Calculated properties

formula; system; theory; remark; result
the reaction Mo(NH3)(PF3)3* → Mo(NH2)(PF3)3* + H* on Mo/N-terminated β-Mo2N(001); -; RPBE//rev-vdW-DF2; this method puts whole depositions too far uphill; Δ_rE for separately adsorbed species -1.12 eV
hydroxylated (0001) surface of α-Al2O3 at a bridging OH coverage of 15.3 nm⁻²; band of the O-H stretch of weakly hydrogen-bonded OH bonded to two Al (one mode per cell) at the reacting site before the step O-MoCl4* + H2O → O-MoCl3(OH)* + HCl (earlier: MoCl5 binds at O-H and loses Cl as HCl), 1.4 nm² cell; DFT (PBEsol); not checked against measurements; surface-normal component of the infrared intensity per cell 130 km/mol